{"compound": "β-Si3N4", "system": "Nb(Si), x_Nb = 8.33%", "method": "DFT-PBEsol", "total spin moment per cell [μ_B]": 1}
{"compound": "CaLaAuZn intermetallic", "space_group": "F-43m", "system": "(1 1 0) surface plane, film 7.7 angstroms in thickness", "method": "DFT-r2SCAN", "DOS within ~0.2 eV of EF [states/eV per atom]": 0.892}
{"compound": "TiRuRhZn", "space_group": "P4mm", "method": "rev-vdW-DF2", "DOS within ~0.2 eV of EF [states/eV per atom]": 0.533, "⟨vF⟩ [10⁵ m/s]": 3.941}
{"compound": "Cd2Zn2Se3Te", "space_group": "Pm", "method": "DFT-r2SCAN", "ΔHf [eV/atom]": -0.7}
{"compound": "Ba5CaMg4", "space_group": "P4/mmm", "method": "DFT-r2SCAN", "DOS within ~0.4 eV of EF [states/eV per atom]": 1.026}
{"compound": "YNi2Zn4 intermetallic", "system": "(100)-oriented slab, slab thickness of about 10 Å, indexed in the ordered cell, Zn atoms nearest the surface replaced with Mg", "method": "DFT-r2SCAN", "electron work function [eV]": 3.7}
{"compound": "rubidium thallium bromide Rb2TlBr3", "space_group": "Immm", "method": "MACE-MPA-0 (machine-learned potential)", "lowest zone-centre optic mode frequency (negative when imaginary) [1/cm]": 16.99}
{"compound": "WSTe(0 0 1) surface", "space_group": "F-43m", "system": "film 10.2 angstroms in thickness", "method": "DFT-r2SCAN", "average nearest-neighbour interatomic distance [angstrom]": 2.494, "z_max − z_min of the slab's atomic positions [angstrom]": 8.833, "shortest interatomic distance [angstrom]": 2.296}
{"compound": "Pd2Au2Cu intermetallic", "space_group": "C2/m", "method": "BEEF-vdW", "remark": "doubtful: it includes the strain energy of another functional's geometry", "ΔHf [eV/atom]": -0.1}
{"compound": "Zn4Cd2SnO8", "space_group": "I4/mmm", "method": "DFT-PBEsol", "ΔHf [eV/atom]": -1.3}
{"compound": "cobalt nickel telluride Co2NiTe6", "space_group": "P-31m", "system": "isolated sheet, layer count 1", "method": "DFT-HSE06", "electron work function [eV]": 5.4}
{"compound": "potassium gold chloride KAuCl4", "space_group": "P21/c", "system": "(0 0 1) surface plane, film 6.0 angstroms in thickness", "method": "PET-OMat-S (machine-learned potential)", "surface energy σ [J/m2]": 0.1}
{"compound": "SnSi3C", "space_group": "Imm2", "method": "DFT-HSE06", "DOS within ~0.2 eV of EF [states/eV per atom]": 0.031}
{"compound": "In8AsP2Sb5", "space_group": "Cm", "method": "DFT-PBEsol", "average volume per atom [Å^3/atom]": 31}
{"compound": "NbNi2Te2Se", "space_group": "P-1", "system": "neutral Se(Nb), 36-atom simulation cell", "method": "BEEF-vdW", "DOS within ~0.4 eV of EF [states/eV per atom]": 0.619}
{"compound": "double perovskite La2ZnTiO6", "method": "DFT-HSE06", "ΔHf [eV/atom]": -3.1}
{"compound": "Ag5Cu3 intermetallic", "space_group": "I4mm", "system": "(1 0 0) surface plane, film 3.9 angstroms in thickness", "method": "WC", "remark": "doubtful", "DOS within ~0.2 eV of EF [states/eV per atom]": 0.279}
{"compound": "NiCu intermetallic", "space_group": "C2/m", "system": "(0 0 1) surface plane, film 7.7 angstroms in thickness", "method": "DFT-r2SCAN", "DOS within ~0.2 eV of EF [states/eV per atom]": 0.966, "spin polarization near the Fermi level [%]": -62.97, "maximum local spin moment [μ_B]": 0.580}
{"compound": "Ta2VFe3 intermetallic", "space_group": "P63/mmc", "system": "neutral Va(Fe), 36-atom simulation cell, with respect to the elemental phases", "method": "PET-OMat-S (machine-learned potential)", "formation energy [eV]": 2.0}
{"compound": "FeSeS(0 1 0) surface", "space_group": "P21/c", "system": "film 5.5 angstroms in thickness", "method": "DFT-r2SCAN", "CBM depth below vacuum [eV]": 4.9}
{"compound": "Nb5Fe intermetallic", "space_group": "Cmmm", "system": "(1 0 0) surface plane, film 4.5 angstroms in thickness", "method": "MS-B86bl", "electron work function [eV]": 4.2}
{"compound": "MgZn5Se4Te2", "space_group": "P31m", "system": "Sb(Se) (site 1 of 2), sublattice concentration 1/12", "method": "DFT-HSE06", "theoretical widest gap in the density of states around EF [eV]": 2.084, "theoretical energy gap between occupied and unoccupied states [eV]": 0.000}
{"compound": "MgLa3In12 intermetallic", "space_group": "P4/mmm", "method": "DFT-r2SCAN", "a [angstrom]": 4.743, "length of lattice vector c [angstrom]": 18.76}
{"compound": "Ca3Ag2Al7 intermetallic", "space_group": "R-3m", "system": "neutral C(i), 48-atom simulation cell", "method": "DFT-HSE06", "DOS within ~0.4 eV of EF [states/eV per atom]": 0.308}
{"compound": "CdZnS2", "space_group": "F-43m", "system": "neutral S interstitial, 32-atom cell, from the pure elements", "method": "AM05", "remark": "doubtful: it includes the strain energy of another functional's geometry", "formation energy [eV]": 1.6}
{"compound": "PtNi3Cu2Al4", "space_group": "P3m1", "system": "(11-20) surface, 6.0 Å film", "method": "DFT (LDA)", "DOS within ~0.2 eV of EF [states/eV per atom]": 0.532}
{"compound": "RuPdGaAl intermetallic", "space_group": "Pmmm", "system": "neutral Ru(Pd), 32-atom simulation cell", "method": "DFT-PBEsol", "DOS within ~0.4 eV of EF [states/eV per atom]": 0.227}
{"compound": "Mg9Zr3Zn2Cu22", "space_group": "P31m", "system": "middle pair", "method": "PET-MAD-S 1.6 (machine-learned potential)", "pair interaction energy (negative = attractive) [eV]": 0.128}
{"compound": "MoIr2Al intermetallic", "space_group": "P4/mmm", "system": "Mn(Ir), sublattice concentration 1/16", "method": "DFT-r2SCAN", "a [angstrom]": 2.838, "length of lattice vector c [angstrom]": 6.962, "mean dopant-site bond length (CN = 12) [angstrom]": 2.677, "volume change per atom [%]": -0.555}
{"compound": "GeI2", "space_group": "P63mc", "method": "r2SCAN+rVV10", "a [angstrom]": 4.221, "length of lattice vector c [angstrom]": 13.82, "experimental value": "c = 13.33 Å (Cd(OH)Cl type (C27))"}
{"compound": "Ru3Rh2Co5 intermetallic", "space_group": "P3m1", "method": "MACE-MPA-0 (machine-learned potential)", "G_Hill [GPa]": 120.1, "E_Hill [GPa]": 307.6, "elastic tensor component C11 [GPa]": 430.1, "elastic tensor component C12 [GPa]": 166.3, "elastic tensor component C13 [GPa]": 126.6, "elastic tensor component C33 [GPa]": 410.4}
{"compound": "β-KP2BiSe6", "system": "Sn(Bi), sublattice concentration 1/4", "method": "r2SCAN+rVV10", "theoretical widest gap in the density of states around EF [eV]": 1.702, "theoretical energy gap between occupied and unoccupied states [eV]": 0.328}